Within r²SCAN+rVV10, Sn$_{2}$SiS$_{4}$ (Cm) is found to have an electron effective mass along the b axis of 0.32 m0, an electron effective mass at 19° from the a axis of 0.55 m0 and an electron mass 19° off the ab-plane normal of 0.81 m0.

baddeleyite-type TiO$_{2}$ was studied in DFT-r2SCAN, where its electron effective mass at 5° from the a axis equals 2.5 m0, its electron effective mass along the b axis equals 3.4 m0 and its electron mass 5° off the ab-plane normal equals 9.9 m0. Experimentally, TiO2 (anatase, I41/amd) has an electron mass of 1 m_e (single crystal).

Within r²SCAN+rVV10, UO$_{2}$At (Cmcm) is found to have an electron effective mass along [001] of 1.6 m0, an electron effective mass along the b axis of 9.8 m0 and an electron effective mass m$_{e}$* along the a direction of 16 m0.

Within r²SCAN+U, MgNi$_{2}$O$_{4}$ (I4$_{1}$/a) is found to have a m$_{n}$* parallel to the (001) plane of 1.5 m0 and an electron effective mass along [001] of 2.5 m0.

Within DFT-r2SCAN, NaPbCuS$_{2}$ (P2/c) is found to have an electron effective mass along the b axis of 0.28 m0, an electron mass 5° off the ab-plane normal of 0.37 m0 and an electron effective mass at 5° from the a axis of 0.81 m0.

Within r²SCAN+rVV10, Tl$_{6}$BrCl$_{5}$ (C2/m) is found to have an effective mass of electrons at an angle of 5° to [101] of 0.33 m0 and a m$_{e}$* perpendicular to that axis of 0.36 m0.

Rb2KMg2F7 (I4/mmm) was studied in DFT-r2SCAN, where its m$_{n}$* parallel to the (001) plane equals 0.54 m0 and its electron effective mass along [001] equals 0.78 m0.

Within DFT-r2SCAN, LaCu$_{3}$Se$_{3}$ (P-31m) is found to have a m$_{n}$* parallel to the (001) plane of 0.89 m0 and an electron effective mass along [001] of 0.97 m0.

Na$_{3}$Ca$_{3}$IO$_{8}$ (R-3m) was studied in DFT-r2SCAN, where its m$_{n}$* parallel to the (001) plane equals 0.54 m0 and its electron effective mass along [001] equals 0.60 m0.

Within r²SCAN+U, LiIn$_{2}$TiCl$_{6}$ (P-1) is found to have an electron effective mass in a direction tilted 7 degrees from the c axis of 3.1 m0 and an effective mass of electrons at an angle of 10° to [111] of 5.1 m0.

Ca$_{2}$MnSbO$_{6}$ (P-1) was studied in r²SCAN+U, where its effective electron mass along a direction 5° from [010] equals 1.7 m0, its effective mass of electrons at an angle of 19° to [10−1] equals 1.9 m0 and its effective mass of electrons at an angle of 8° to [101] equals 2.3 m0.

Within DFT-r2SCAN, KHfF$_{5}$ (Immm) is found to have an electron effective mass m$_{e}$* along the a direction of 0.98 m0 and an electron effective mass along the b axis of 42 m0.

Within r²SCAN+U, YMnGeO$_{5}$ (P-1) is found to have an electron effective mass in a direction tilted 8 degrees from the c axis of 1.2 m0 and a m$_{e}$* at 23° from the (010) plane normal of 9.9 m0.

Within r²SCAN+U+rVV10, Cs$_{2}$KCoCl$_{6}$ (Immm) is found to have an electron effective mass along the b axis of 21 m0 and an electron effective mass along [001] of 25 m0.

Na$_{3}$ScCr$_{2}$O$_{6}$ (C2/m) was studied in r²SCAN+U, where its effective electron mass at 5° to the a* axis equals 3.4 m0, its electron effective mass along the b axis equals 4.6 m0 and its electron effective mass in a direction tilted 5 degrees from the c axis equals 7.7 m0.

C$_{14}$H$_{18}$BrNO$_{3}$ (P-1) was studied in r²SCAN+rVV10, where its effective electron mass along a direction 2° from [010] equals 6.0 m0 and its electron effective mass in a direction tilted 5 degrees from the c axis equals 16 m0.

Within r²SCAN+rVV10, Rb$_{2}$TeS$_{4}$ (C2/m) is found to have an effective mass of electrons at an angle of 23° to [101] of 0.56 m0, an effective mass of electrons at an angle of 19° to [10−1] of 1.5 m0 and an electron effective mass along the b axis of 3.9 m0.

Within DFT-r2SCAN, KLuFeS$_{3}$ (Cm) is found to have an electron effective mass perpendicular to the ab plane of 36 m0.

CsAgCu$_{2}$Cl$_{4}$ (I222) was studied in r²SCAN+rVV10, where its electron effective mass m$_{e}$* along the a direction equals 0.48 m0, its electron effective mass along the b axis equals 0.66 m0 and its electron effective mass along [001] equals 0.71 m0.

Within r²SCAN+rVV10, Rb$_{3}$Er$_{3}$PuS$_{8}$ (R-3m) is found to have a m$_{n}$* parallel to the (001) plane of 6.3 m0.

Within r²SCAN+rVV10, C$_{23}$H$_{27}$N$_{3}$O$_{3}$S (P1) is found to have a m$_{e}$* at 18° from the (010) plane normal of 0.49 m0 and an electron effective mass at 3° from the a axis of 4.9 m0.

Within r²SCAN+rVV10, C$_{13}$H$_{14}$N$_{2}$O (P-1) is found to have an effective mass of electrons at an angle of 24° to [1−1−1] of 1.7 m0, an effective electron mass at 26° to the a* axis of 6.0 m0 and an effective mass of electrons at an angle of 19° to [11−1] of 9.6 m0.

Within DFT-r2SCAN, BaBe2Ge2O7 (Pmn21) is found to have an electron effective mass along the b axis of 0.45 m0, an electron effective mass along [001] of 0.45 m0 and an electron effective mass m$_{e}$* along the a direction of 0.47 m0.

Within DFT-r2SCAN, Rb4CeO4 (P-1) is found to have an effective mass of electrons at an angle of 9° to [1−10] of 3.2 m0, an effective mass of electrons at an angle of 26° to [110] of 4.4 m0 and an electron effective mass in a direction tilted 15 degrees from the c axis of 5.3 m0.